Simulation summary

Ba2RhAg in Amm2; r2SCAN meta-GGA; interband ε2 (0.5 eV) 39; interband ε2 (0.75 eV) 35; interband ε2 (1 eV) 30; interband ε2 (1.25 eV) 20; interband ε2 (1.5 eV) 19; interband ε2 (2 eV) 15
Ca2Rh5InGe2 in P4/mbm; r2SCAN meta-GGA; interband ε2 (0.5 eV) 48; interband ε2 (0.75 eV) 30; interband ε2 (1 eV) 27; interband ε2 (1.25 eV) 24; interband ε2 (1.5 eV) 19; interband ε2 (2 eV) 18
La2Pt4AgSn3 in P-4m2; r2SCAN meta-GGA; interband ε2 (3 eV) 10; interband ε2 (5 eV) 7.0
Pd3Zn2Si in Cmmm; r2SCAN meta-GGA; interband ε2 (0.5 eV) 51; interband ε2 (0.75 eV) 45; interband ε2 (1 eV) 19; interband ε2 (1.25 eV) 8.9; interband ε2 (1.5 eV) 5.3; interband ε2 (2 eV) 4.2
RhIr in C2/m; r2SCAN meta-GGA; interband ε2 (0.5 eV) 143; interband ε2 (0.75 eV) 80; interband ε2 (1 eV) 62; interband ε2 (1.25 eV) 49; interband ε2 (1.5 eV) 39; interband ε2 (2 eV) 39
La6Ru2Zn in C2/m; r2SCAN meta-GGA; interband ε2 (3 eV) 14; interband ε2 (5 eV) 6.0
ErMo2Al4 in I4/mmm; r2SCAN meta-GGA; interband ε2 (0.5 eV) 47; interband ε2 (0.75 eV) 42; interband ε2 (1 eV) 29; interband ε2 (1.25 eV) 24; interband ε2 (1.5 eV) 21; interband ε2 (2 eV) 18
K2CdSb2 in C2/m; r2SCAN+rVV10; interband ε2 (0.5 eV) 3.5; interband ε2 (0.75 eV) 3.6; interband ε2 (1 eV) 4.3; interband ε2 (1.25 eV) 4.5; interband ε2 (1.5 eV) 6.8; interband ε2 (2 eV) 7.3
Mo2RhB2 in Immm; r2SCAN meta-GGA; interband ε2 (0.5 eV) 53; interband ε2 (0.75 eV) 52; interband ε2 (1 eV) 47; interband ε2 (1.25 eV) 38; interband ε2 (1.5 eV) 39; interband ε2 (2 eV) 29
ScZnAl2 in Cmcm; r2SCAN meta-GGA; interband ε2 (3 eV) 18; interband ε2 (5 eV) 11
Y3Rh4Zn in R-3m; r2SCAN meta-GGA; interband ε2 (0.5 eV) 64; interband ε2 (0.75 eV) 41; interband ε2 (1 eV) 40; interband ε2 (1.25 eV) 32; interband ε2 (1.5 eV) 19; interband ε2 (2 eV) 12
Nb6Mo2Ga in P-3m1; r2SCAN meta-GGA; interband ε2 (0.5 eV) 122; interband ε2 (0.75 eV) 86; interband ε2 (1 eV) 71; interband ε2 (1.25 eV) 62; interband ε2 (1.5 eV) 46; interband ε2 (2 eV) 28
Y2Pt5Ga in I4mm; r2SCAN meta-GGA; interband ε2 (3 eV) 14; interband ε2 (5 eV) 8.5
La2Sc2As2O in I4/mmm; r2SCAN meta-GGA; interband ε2 (0.5 eV) 42; interband ε2 (0.75 eV) 22; interband ε2 (1 eV) 25; interband ε2 (1.25 eV) 19; interband ε2 (1.5 eV) 12; interband ε2 (2 eV) 5.8
SrCu6Si2 in P4/mmm; r2SCAN meta-GGA; interband ε2 (0.5 eV) 39; interband ε2 (0.75 eV) 53; interband ε2 (1 eV) 37; interband ε2 (1.25 eV) 26; interband ε2 (1.5 eV) 18; interband ε2 (2 eV) 13
ZrNiPtZn in I-4m2; r2SCAN meta-GGA; interband ε2 (3 eV) 16; interband ε2 (5 eV) 11
RhPd2Cu5 in I4/mmm; r2SCAN meta-GGA; interband ε2 (0.5 eV) 89; interband ε2 (0.75 eV) 53; interband ε2 (1 eV) 39; interband ε2 (1.25 eV) 30; interband ε2 (1.5 eV) 33; interband ε2 (2 eV) 21
PdGaSb in F-43m; r2SCAN meta-GGA; interband ε2 (0.5 eV) 45; interband ε2 (0.75 eV) 30; interband ε2 (1 eV) 17; interband ε2 (1.25 eV) 15; interband ε2 (1.5 eV) 12; interband ε2 (2 eV) 24
SrIrPdSn2 in P4/nmm; r2SCAN meta-GGA; interband ε2 (3 eV) 7.9; interband ε2 (5 eV) 6.1
LaNi2SnN in Cmcm; r2SCAN meta-GGA; interband ε2 (0.5 eV) 44; interband ε2 (0.75 eV) 32; interband ε2 (1 eV) 28; interband ε2 (1.25 eV) 30; interband ε2 (1.5 eV) 22; interband ε2 (2 eV) 13
Y3Ag3Al8 in Immm; r2SCAN meta-GGA; interband ε2 (0.5 eV) 49; interband ε2 (0.75 eV) 45; interband ε2 (1 eV) 45; interband ε2 (1.25 eV) 41; interband ε2 (1.5 eV) 32; interband ε2 (2 eV) 27
SrZn2InAl in I4mm; r2SCAN meta-GGA; interband ε2 (0.5 eV) 38; interband ε2 (0.75 eV) 22; interband ε2 (1 eV) 15; interband ε2 (1.25 eV) 17; interband ε2 (1.5 eV) 15; interband ε2 (2 eV) 23
BaMg3Rh2 in Cmcm; r2SCAN meta-GGA; interband ε2 (0.5 eV) 66; interband ε2 (0.75 eV) 39; interband ε2 (1 eV) 29; interband ε2 (1.25 eV) 26; interband ε2 (1.5 eV) 20; interband ε2 (2 eV) 18
NiCuAs in P4/nmm; r2SCAN meta-GGA; interband ε2 (0.5 eV) 55; interband ε2 (0.75 eV) 36; interband ε2 (1 eV) 20; interband ε2 (1.25 eV) 14; interband ε2 (1.5 eV) 17; interband ε2 (2 eV) 13